Crystal, Symmetry, Functional, ΔHf [eV atom⁻¹]
Ba3Y4O9, No. 146, PBEsol, -3.27
K4Zn7Sn6Sb10, No. 161, HSEsol, -0.23
NaScTi2O6, Pmc21, PBE0, -3.16
germylrubidium, No. 160, r2SCAN+rVV10, -0.17